DFT results

| Compound | Space group | Case | Method | Remark | Result | experimental value |
|---|---|---|---|---|---|---|
| NbW3Se5Te3 | Cm | +2% biaxial strain in the (100) plane | rev-vdW-DF2 | - | volume 24 Å³ per atom | - |
| Na<sub>2</sub>CuBr<sub>3</sub> | P-3m1, trigonal | - | DFT-HSE06 | - | calculated smallest direct gap 3.240 eV | - |
| L10 FeNi | - | pressure: 10 GPa | DFT-r2SCAN | - | density of states within about 0.2 eV of the Fermi level 0.555 states/eV per atom; mean Fermi velocity 5.242 10⁵ m/s; spin polarisation near the Fermi level -49.68 %; largest spin moment on one atom 2.835 μB | Fe0.5Ni0.5 (alloy, Fm-3m) at ambient pressure: ordered moment 2.54 μB (single crystal, for Fe, 300 K, disordered, neutron scattering) |
| wurtzite InSb | P6<sub>3</sub>mc, hexagonal | - | DFT-PBE | - | lowest optical phonon at the zone centre (negative if imaginary) 25.07 cm⁻¹ | - |
| Ba<sub>2</sub>SmPaO<sub>6</sub> | Fm-3m, cubic | - | MACE-MPA-0 (machine-learned potential) | - | longitudinal speed of sound in a polycrystal 5.304 km/s; transverse speed of sound in a polycrystal 2.893 km/s; elastic Debye temperature 366.1 K | - |
| Li<sub>2</sub>AuAgSn<sub>2</sub> | P-6m2, hexagonal | (0001) in-plane biaxial strain of +1% | DFT-PBE | - | density of states within about 0.2 eV of the Fermi level 0.263 states/eV per atom | - |
| Ti2Ta2VN5 | I4mm | - | PET-OMat-S (machine-learned potential) | - | lowest optical phonon at the zone centre (negative if imaginary) 67.18 cm⁻¹ | - |
| Al6P3AsSb2 | Pm | - | SevenNet-0 (machine-learned potential) | - | bulk modulus 69 GPa | - |
| In2NP | P-6m2 | - | RPBE | doubtful: it includes the strain energy of another functional's geometry | formation energy 0.6 eV per atom | - |
| Ti<sub>2</sub>P<sub>2</sub>As<sub>3</sub>Cl<sub>3</sub> | Cm, monoclinic | - | DFT-r2SCAN | - | density of states within about 0.2 eV of the Fermi level 0.496 states/eV per atom | - |
| Ba<sub>2</sub>HgCuO<sub>4</sub> | P4/mmm, tetragonal | (100) in-plane biaxial strain of +0.8% | optB88-vdW | - | density of states within about 0.2 eV of the Fermi level 0.088 states/eV per atom | - |
| L12 Fe<sub>3</sub>Al | - | collinear AFM, moments changing sign from one (111) plane to the next | AM05 | doubtful: it includes the strain energy of another functional's geometry | energy relative to the ferromagnetic start 154.3 meV per Fe atom | - |
| Zn<sub>2</sub>V<sub>2</sub>SiO<sub>7</sub> | P-42<sub>1</sub>m, tetragonal | - | PBE+U | - | formation energy -2.2 eV per atom | - |
| Cu<sub>2</sub>AuCl<sub>3</sub> | P-3m1, trigonal | - | PET-OMAD-S (machine-learned potential) | without LO-TO splitting | highest zone-center phonon 211 cm⁻¹ | - |
| HfTa<sub>2</sub>Nb<sub>2</sub>N<sub>5</sub> | Amm2, orthorhombic | - | r²SCAN+D3(BJ)-ATM | doubtful: it includes the strain energy of another functional's geometry | energy relative to the I4mm order with 40% unlike pairs 13.49 meV/atom | - |
| NaLiCu<sub>2</sub>Se<sub>2</sub> | P4mm, tetragonal | +3% strain along the [001] axis, no transverse cell relaxation | DFT-PBEsol | - | lowest optical phonon at the zone centre (negative if imaginary) 63.66 cm⁻¹ | - |
| SnMoSe4 | P3m1 | - | rSCAN | - | density of states within about 0.2 eV of the Fermi level 0.245 states/eV per atom | - |
| Au<sub>4</sub>Cu<sub>2</sub>Pd<sub>3</sub>Sb<sub>3</sub> | P3m1, trigonal | - | DFT-PBE | - | density of states within about 0.4 eV of the Fermi level 0.497 states/eV per atom | - |
| LiPd | P-6m2, hexagonal | - | DFT-PBEsol | - | bulk modulus 93 GPa | - |
| Na4SnO3 | Cc | -2.4% biaxial strain in the (100) plane | PBE0@PBE | - | calculated smallest direct gap 3.595 eV | - |
| SiGe5N8 | Pm | +3% biaxial strain in the (001) plane, other dimensions held | DFT-r2SCAN | - | hole mass (harmonic mean over directions) 1.399 m_e; energy relative to the unstrained cell 30.89 meV/atom; mean in-plane stress, positive in tension 13.14 GPa | - |
| W<sub>2</sub>Mo<sub>2</sub>SeTe<sub>7</sub> | Pm, monoclinic | (001) in-plane biaxial strain of -2% | PBE+D3(BJ) | - | longest distance from Mo to its first shell of neighbours 2.801 Å; strain normal to the (001) plane 2.813 % | - |
| Zr<sub>2</sub>TaNbS<sub>4</sub>Se<sub>4</sub> | - | atomically thin sheet, both in-plane lattice constants changed by -0.75% | DFT-r2SCAN | doubtful | work function 5.3 eV | - |
| Sc<sub>2</sub>InAlO<sub>6</sub> | R3, rhombohedral | (0001) in-plane biaxial strain of +2% | DFT-HSE06 | - | calculated smallest direct gap 5.224 eV | - |
| Hf<sub>2</sub>ZrSe<sub>6</sub> | - | atomically thin sheet | PBE0@PBE | - | electron affinity 4.3 eV | - |
| K2NiF4-type Ba<sub>2</sub>SnO<sub>4</sub> | - | (001) in-plane biaxial strain of -3.6% | vdW-DF-C09 | - | lowest optical phonon at the zone centre (negative if imaginary) 105.1 cm⁻¹ | - |
| Hg<sub>2</sub>Mn<sub>4</sub>Se<sub>5</sub>Te | P3m1, trigonal | - | DFT (LDA) | - | density of states within about 0.4 eV of the Fermi level 0.207 states/eV per atom; spin polarisation near the Fermi level -64.04 %; largest spin moment on one atom 4.614 μB | - |
| Y<sub>3</sub>AlN<sub>4</sub> | P-43m, cubic | - | RPBE | - | calculated band gap 0.8 eV | - |
| VAu4Cd | P21 | - | DFT-PBE | - | lattice constant a 4.879 Å; lattice constant b 8.003 Å; lattice constant c 5.647 Å; β of the conventional cell 93.30 ° | - |
| GeSi<sub>3</sub> | Imm2, orthorhombic | (010) in-plane biaxial strain of +1.5% | PBE0@PBE | - | calculated smallest direct gap 1.629 eV | - |
| NiSi2 | Fm-3m | -2% uniaxial strain along [111] | DFT-PBE | - | density of states within about 0.2 eV of the Fermi level 0.304 states/eV per atom; mean Fermi velocity 6.669 10⁵ m/s; energy relative to the unstrained cell 3.437 meV/atom; uniaxial stress, positive in tension -4.246 GPa | - |
| InAlN<sub>2</sub> | R-3m, rhombohedral | - | revPBE | - | calculated smallest direct gap 1.991 eV | Al0.5In0.5N (alloy, wurtzite, P63mc): optical gap 2.56 eV (film, sputtered on sapphire, degenerate n-type 10^20-10^21 cm-3, Burstein-Moss shifted) |